InGaSe2, Zn substituting for In in a sheet, 1 in 8 | r2SCAN+rVV10 | M_tot per cell: 1 μ_B | maximum site-projected spin moment: 0.080 μ_B
GeSi5N8 (space group Pm), O substituting for N (site 1 of 8), 12.5% O | PBE+D3(BJ) | M_tot per cell: 1 μ_B | maximum site-projected spin moment: 0.193 μ_B
rhombohedral Ba₃Mn₂O₈ (space group #166), Fe substituting for Mn (FeMn), 1 of 4 replaced | DFT-PBEsol | M_tot per cell: 9.001 μ_B | maximum site-projected spin moment: 2.159 μ_B
monoclinic Co₄Pd₃ (space group #12), Cu substituting for Pd (CuPd) (site 2 of 2), 6.67% Cu substitution | DFT-PBEsol | M_tot per cell: 39.58 μ_B | maximum site-projected spin moment: 1.848 μ_B
rhombohedral ordered CoGe₀.₂₅Si₀.₇₅ (space group #146), neutral Co on the Ge site (CoGe), 32-atom supercell | BLYP (remark: doubtful: the moment doesn't fit the electron count, so bands are partly filled on this k-mesh) | M_tot per cell: 4.417 μ_B | maximum site-projected spin moment: 1.685 μ_B
trigonal ordered In₀.₅Ga₀.₅As (space group #156), neutral interstitial As (Asᵢ), 36-atom supercell | DFT-PBEsol (remark: doubtful) | M_tot per cell: 0.250 μ_B | maximum site-projected spin moment: 0.030 μ_B
Hg2GeO4 (space group Fddd), neutral Hg-on-Ge antisite, 28-atom cell | DFT (LDA) | M_tot per cell: 1.973 μ_B | maximum site-projected spin moment: 0.194 μ_B
trigonal Mg₂S₃SeZn₂ (space group #156), Sb substituting for Se (SbSe), ε_biaxial = +1.6%, strain plane (0001) in the ordered-cell basis, doping level 1/4 | DFT (r2SCAN) (remark: doubtful: the moment doesn't fit the electron count, so bands are partly filled on this k-mesh) | M_tot per cell: 0.778 μ_B | maximum site-projected spin moment: 0.189 μ_B